| Crystal | System | Functional | Result |
|---|---|---|---|
| gas-phase abstraction Rh(MeCp)(chd) + Br → Rh(cyclo[CH2CHCHCHCHCH])(MeCp) + HBr | chd: 1,3-cyclohexadiene | ωB97X-D3(BJ) | Hirshfeld charge on the Rh in the first product 0.30 e; Br-H distance (new bond in the second product) 1.42 Å; Br-H Mayer bond order (new bond in the second product) 0.99; Hirshfeld charge on the Br in the second product -0.10 e |
| gas-phase abstraction Rh(MeCp)(chd) + Cl → Rh(cyclo[CH2CHCHCHCHCH])(MeCp) + HCl | chd: 1,3-cyclohexadiene | ωB97X-D3(BJ) | Hirshfeld charge on the Rh in the first product 0.30 e; Cl-H distance (new bond in the second product) 1.28 Å; Cl-H Mayer bond order (new bond in the second product) 0.99; Hirshfeld charge on the Cl in the second product -0.13 e |